Computed values

CaAg4Al2 in I4/mmm was studied in r2SCAN, where its E_form equals -0.2 eV/atom.
Within PBEsol+DMFT at 600 K with a fixed double counting, paramagnetic, CoZnGa in Pmmm is found to have a theoretical paramagnetic-phase band gap from dynamical mean-field theory of 0.0 eV, a m*/m_DFT from DMFT of 1.32, a γ per formula unit (DMFT) of 4.0 mJ/(mol K²), a largest DMFT instantaneous on-site magnetic moment (z component) of 1.35 Bohr magnetons and a maximum persistent local moment μ_loc (one Cartesian component, paramagnetic DMFT) of 0.13 Bohr magnetons.